crystal; space group; case; method; remark; result
the reaction RuO(PhEt)* → RuO* + PhEt* on Ru(10-15); -; PhEt: ethylbenzene; RPBE//rev-vdW-DF2; this method puts whole depositions too far uphill; ΔE_rxn (species adsorbed separately) -0.41 eV
2H-tungsten diselenide; -; Ca on the W site (CaW); DD-RSH-CAM; -; "acceptor ionization energy (0/-) 0.27 eV; (0/-) acceptor level below the conduction band 1.24 eV; (-/2-) double acceptor level above the valence band 1.08 eV; (-/2-) double acceptor level below the conduction band 0.43 eV"
Si₂₇C₁₈O₄₅H₅₄ model of porous organosilicate glass (SiCOH) with two methyls for every three silicon atoms; -; one Cl2 molecule, at one cell's bottleneck, centred 2.44 Å from the nearest atom of the undisturbed glass, closest contact Cl to H 2.81 Å, at the transition state; r²SCAN+rVV10; "the glass is a bond-switching model; for the intact gas, which may also react with the glass"; "net AIM charge on the molecule 0.01 e; molecular bond length d 1.979 angstrom; maximum host-atom displacement 0.55 angstrom; host strain energy 0.05 eV"
the reaction Al(C2H5)2I* → Al(C2H5)2* + I* on Al-terminated Al3Ta(110); -; -; rev-vdW-DF2; "this method missed its lab check; the top lies below the separated reactants or products"; "activation barrier relative to the adsorbed reactant 0.28 eV; transition-state level on the energy profile, with the gas-phase reactant as zero -1.52 eV"
amorphous SiO₂ with a surface OH density of 4.1 nm⁻²; -; "C atom (in a molecule with no bond to the surface; bonded to H, 2 C and Ru; C-C 1.42 Å, C-Ru 2.22 Å; one of 6 alike) of intact adsorbed (benzene)(1,3-cyclohexadiene)ruthenium, coverage 0.69 per nm²"; HSE06 ΔSCF on r²SCAN+rVV10 geometries; "not checked against measurements; one small patch, and a learned potential made the glass; the surface is metastable, as it has a lower form"; core-level C 1s binding-energy shift (relative to C bonded to H, 2 C and Ru in gaseous Ru(C6H6)(chd), 1.42, 1.42 and 2.21 Å from its heavy neighbours) -0.10 eV
gaseous RhH(Me-amd)(NH2)(CO); -; Me-amd: N,N'-dimethylacetamidinate; ωB97X-D3(BJ); a species has a lower, rearranged form; permanent electric dipole moment (μ) 3.02 D
gas-phase oxidative addition RhCp + H2O → RhHCp(OH); -; -; ωB97X-D3(BJ); -; "Δ‡S at 298 K and 1 bar (triplet path, vs. separated reactants) -124.3 J/(mol K); ΔZPE‡ relative to separated reactants (triplet path) -4.7 kJ mol⁻¹"
displacement of 2 H₂O from [Zn(H₂O)₆]²⁺(aq) by C₂H₃O₃⁻(aq) to form [Zn(C₂H₃O₃)(H₂O)₄]⁺(aq); -; ligand, in any protonation state: glycolate; DLPNO-CCSD(T)/CBS//B3LYP-D4 plus ωB97M-V/SMD solvation with no outer waters; "the same calculation in ωB97M-V/SMD missed its lab check; the method's mean absolute error on like measurements is 9.5 log units"; binding constant expressed as log10 K at 25 °C 6.9
reaction P2* → 2 P* on Si-terminated C54-TiSi2(111); -; -; harmonic transition-state theory on RPBE//rev-vdW-DF2; -; "log10 of the rate constant of the forward reaction in s⁻¹ at 200 °C 8.3; log10 of the rate constant of the forward reaction in s⁻¹ at 300 °C 9.0; log10 of the rate constant of the forward reaction in s⁻¹ at 400 °C 9.5; log10 k_b (s⁻¹ per site, unit coverages) at 300 °C 7.4"
cobalt aluminide; Pm3̄m; [001](110) slip, under 3% tensile strain along the plane's normal, counting the work against that constant stress; RPBE on r²SCAN geometries; not checked against measurements; unstable stacking energy, atoms relaxed only perpendicular to the fault plane 1387 mJ/m²
gas-phase ion-pair formation e⁻ + CF3SO3H → CF3SO2⁺ (as loosely held pieces) + OH⁻ + e⁻; -; parent molecule: trifluoromethanesulfonic acid; CCSD(T)//ωB97X-D3(BJ); not checked against measurements; thermodynamic threshold energy at 0 K 11.42 eV
aqueous conversion of [Ta(C2H3O2)2(OH)3] (pentagonal bipyramidal, singlet, ligand bound by 4 carboxyl O) to [Ta(C2H3O2)(C2H4O2)(OH)4] (octahedral, singlet, ligand bound by 2 carboxyl O, protonated at carboxyl O); -; "balanced by liquid water; ligand, in any protonation state: acetate"; ωB97M-V/SMD//B3LYP-D4 with 12 explicit outer waters and a learned potential's vibrations; "not checked against measurements; unsure by about 10 kJ/mol"; ΔG°(25 °C) 3.0 kJ mol⁻¹